Simulation summary

optB88-vdW//r2SCAN+rVV10 run on a-HfO2 with a surface OH coverage of 6.7 per nm², dimethylbis(methylcyclopentadienyl)hafnium adsorbed on a full inhibitor layer of acetylacetone (enol) (bound by Hacac + OH* → C5H7O2* + H2O; 3.3 per nm²), A = 1.19 nm² per cell (remark: not checked against measurements; one patch of a glass that a learned potential made) finished: molecular adsorption energy (negative if bound) = -0.96 eV